Formula; Space group; Method; Result; experimental value
Eu1 O6 Sb1 Sr2; P2₁/c; r²SCAN; net magnetic moment μ 0.60 μB/atom; -
Ba2 La2 Mg1 O8 Ti1; Cmmm; HSE; calculated bandgap 4.33 eV; -
scheelite lithium yttrium tetrafluoride; -; QSGW with the vertex; "quasiparticle band gap from QSGW including vertex corrections 14.24 eV; vertex-corrected QSGW direct band gap 14.24 eV"; band gap 10.48 eV, band gap 10.3 eV (scheelite, single crystal)
NaAlTiO4; Pmc21; r²SCAN; "shear elastic modulus 108 GPa; E-modulus 267 GPa"; -